Calculated properties

We ran PET-OMAD-S (machine-learned potential) on Al3As2Sb (I-4m2, #119) and found that its formation energy per atom is -0.30 eV atom⁻¹.
When LaO8V2Y (I-4, #82) is calculated with HISS, the computed band gap is 5.13 eV.
When L12 CrNi3 (+2% [001] uniaxial strain, lateral dimensions fixed) is calculated with LAK, the density of states N(E) averaged over approximately E_F ± 0.2 eV is 0.989 states/eV per atom, the average Fermi velocity is 2.286 10⁵ m/s, the spin polarisation of the electronic states near the Fermi level is 50.48 % and the largest single-site spin moment (m_max) is 2.805 Bohr magnetons.
We ran r²SCAN on Br3Fr2I2Na3 (C2/m, #12) and found that its cell volume per atom is 39.6 A^3/atom.
When BiPSc2 (P6_3/mmc, #194) (+1.5% biaxial (11-20) strain at constant perpendicular cell length) is calculated with r²SCAN, the softest optical mode frequency at q = 0 (negative if unstable) is 54.97 1/cm.
When CsLiS (P-6m2) (on the lattice of CsLiSe) is calculated with HSE, the computed band gap is 3.22 eV.
We ran r²SCAN on AlInPSb (P2_1/m, #11) and found that its density of states N(E) averaged over approximately E_F ± 0.2 eV is 0.291 states/eV per atom.
When CdHgS3Zn (Cm, #8) is calculated with GGA-PBEsol (remark: doubtful), the low-frequency dielectric constant is 12.9.
We ran MS1 on BMg3N3 (P4/mmm, #123) (remark: doubtful) and found that its hole effective mass (harmonic mean over directions) is 0.833 mₑ.
When Zn4SeSPo2 (I-4) is calculated with HSE, the cell volume per atom is 26.3 A^3/atom.
When L21 AlCo2Mn (+2.4% isotropic strain within the (111) plane) is calculated with GGA-PBEsol, the softest optical mode frequency at q = 0 (negative if unstable) is 221.3 1/cm.
We ran r²SCAN on cubic double perovskite Ba2O6ScTa and found that its formation energy per atom is -3.50 eV atom⁻¹.
When NaLuO2 (P63/mmc) (-1% uniaxial strain along [1-100]) is calculated with HSE, the computed minimum direct band gap is 5.349 eV.
We ran HSE on MnSbSnSr (Cmcm, #63) and found that its net spin moment is 1.12 μB per atom.
We ran PBEsol+D3 on AgAlAuInS2Se2 (C2, #5) (remark: doubtful: it includes the strain energy of another functional's geometry) and found that its formation energy per atom is -0.47 eV atom⁻¹.
We ran HSE on AgBr4CoCu (I-4, #82) and found that its computed band gap is 3.09 eV.
When HfIr6Ru (P4/mmm, #123) is calculated with GGA-PBEsol (remark: without LO-TO splitting), the top zone-centre optical mode is 202 1/cm.
When MgZn8 (I4/mmm, #139) is calculated with PET-OMat-S (machine-learned potential), the cell volume per atom is 15.7 A^3/atom.
When Sr3Ca3GeO8 (C2/m) (+3% biaxial strain in the (001) plane) is calculated with M06-2X, the computed band gap is 5.95 eV.
When HfTiSi2 (Pmn21) is calculated with LDA, the density of states N(E) averaged over approximately E_F ± 0.2 eV is 0.286 states/eV per atom.
We ran mBEEF on AuAg5 (P4/mmm) and found that its formation energy per atom is -0.03 eV atom⁻¹.
When Ca4Cl3FAt4 (I-42m) is calculated with r2SCAN+D3(BJ)-ATM, the CBM effective mass is 0.27 mₑ.
We ran GGA-PBEsol on TiFeCoSi (F-43m) (+1.5% biaxial strain in the (001) plane) and found that its softest optical mode frequency at q = 0 (negative if unstable) is 228.9 1/cm.
We ran r²SCAN on MgY2F8 (C2/m) (+3% uniaxial strain along [010], other dimensions held) and found that its energy relative to the unstrained structure is 7.583 meV per atom and its stress along the uniaxial loading direction (positive for tension) is 6.061 GPa.